Computed values

Crystal  Functional  Grain boundary segregation free energy [eV]  Lowest site segregation energy ΔE_seg [eV]  ΔV per solute atom [Å3]
Pb solute in Cu at 600 K  r²SCAN  -0.881  -1.33  14.3